DFT results

## Mn2Fe5Co (P3m1)
DFT-PBEsol results
volume: 9.9 Å³ per atom

## CaMg2Ir (Cmcm), (110) surface, 11.7 Å film
DFT-r2SCAN results
surface energy: 1.08 J/m²

## tetragonal AuNb2Ru2 (P4/mbm), neutral Nb-on-Au antisite defect, relative to the pure elements, supercell of 30 atoms
DFT-PBEsol results
formation energy: 0.49 eV

## Al4As3Sb (Pm)
DFT-r2SCAN results
hole mass (harmonic mean over directions): 0.289 m_e

## LuFe4Ge2 (P42/mnm), (100) surface, 10.5 Å film
HSE12 results
density of states within about 0.2 eV of the Fermi level: 0.323 states/eV per atom
spin polarisation near the Fermi level: -13.16 %
largest spin moment on one atom: 3.254 μB

## wurtzite SeZn, Pt incorporated on the Zn sublattice, on 1 of 18 sublattice sites
DFT-r2SCAN results
lattice constant a: 3.986 Å
lattice constant c: 6.628 Å
mean distance from the doped site to its 4 nearest neighbours: 2.503 Å
change in volume per atom: 0.199 %

## rhombohedral Al2Cu3Pt2 (R3m), neutral Al-site vacancy (next to 6 Al and 6 Cu), supercell of 28 atoms
DFT-r2SCAN results
density of states within about 0.4 eV of the Fermi level: 0.391 states/eV per atom

## thortveitite (Sc2Si2O7) (C2/m)
DD-r²SCANH results
computed widest gap near the Fermi level: 8.085 eV
computed gap between filled and empty levels: 8.085 eV

## CoPdNi2 (R3m), (11-20) surface, 5.1 Å film
DFT-HSE06 results
remark: doubtful: the run may have ended in a false, metastable or unconverged electronic or spin state
net magnetic moment: 1.00 μB per atom

## cubic AuCuHfIn(110) (F-43m), film 4.6 angstroms in thickness
DFT-PBEsol results
work function: 4.30 eV

## orthorhombic Ir2Ni (Pnma)
DFT-PBEsol results
density of states within about 0.4 eV of the Fermi level: 1.346 states/eV per atom

## triclinic H4CdCN2OCl2 (P-1), P incorporated on the O sublattice, on 1 of 4 sublattice sites
revM06 results
remark: doubtful
computed widest gap near the Fermi level: 3.680 eV

## hexagonal GaMg14Sn (P-6m2), neutral Mg-site vacancy (next to 12 Mg), relative to the pure elements, supercell of 32 atoms
DFT-PBEsol results
formation energy: 0.90 eV

## triclinic Hf4SSe4Te3 (P1), neutral Hf-site vacancy (next to 2 S and 4 Se), supercell of 24 atoms
r²SCAN+D3(BJ)-ATM+SOC results
remark: doubtful: the cell, or its vacuum, may be too small for this result
density of states within about 0.4 eV of the Fermi level: 0.335 states/eV per atom

## rhombohedral Ni4Ti3 (R-3), Hf incorporated on the Ti sublattice, on 1 of 12 sublattice sites
DFT-r2SCAN results
lattice constant a: 11.22 Å
lattice constant c: 5.016 Å
mean distance from the doped site to its 10 nearest neighbours: 2.694 Å
change in volume per atom: 1.409 %

## tetragonal AlCuSc2 (P4/mmm), neutral Sc-site vacancy, supercell of 32 atoms
DFT-HSE06 results
density of states within about 0.4 eV of the Fermi level: 0.475 states/eV per atom

## Sr2Ni4AlGe3 (P-4m2), neutral Al-on-Ni antisite (site 2 of 3), 30-atom cell, from the pure elements
DFT (LDA) results
remark: doubtful: it includes the strain energy of another functional's geometry
formation energy: -0.36 eV

## PdGa5 (I4/mcm), Au substituting for Pd, 1 in 4
MS1 results
remark: doubtful
density of states within about 0.4 eV of the Fermi level: 0.220 states/eV per atom

## trigonal AlMo3N6W2 (P3m1), neutral Mo-site vacancy (site 3 of 3), relative to the pure elements, supercell of 48 atoms
DFT-r2SCAN results
formation energy: 2.02 eV

## rhombohedral As2AuCs3K2 (R-3m), neutral Ar interstitial, relative to the pure elements, supercell of 32 atoms
DFT (LDA) results
remark: doubtful: it includes the strain energy of another functional's geometry
formation energy: 0.87 eV

## Sr3SeTe2 (Immm), (001) surface, 20.6 Å film
DFT-HSE06 results
ionization potential: 4.75 eV

## BeCd3S4 (P-43m), As substituting for S, 1 in 16
DFT-HSE06 results
computed widest gap near the Fermi level: 2.008 eV
computed gap between filled and empty levels: 0.000 eV

## tetragonal Hf2O6Ti (P42/mnm), Sb incorporated on the Ti sublattice, on 1 of 4 sublattice sites
DFT-r2SCAN results
lattice constant a: 4.775 Å
lattice constant c: 9.489 Å
mean distance from the doped site to its 6 nearest neighbours: 2.063 Å
change in volume per atom: 1.746 %

## AgCd2GaSe4 (Pm)
DFT-HSE06 results
computed gap between filled and empty levels: 0.049 eV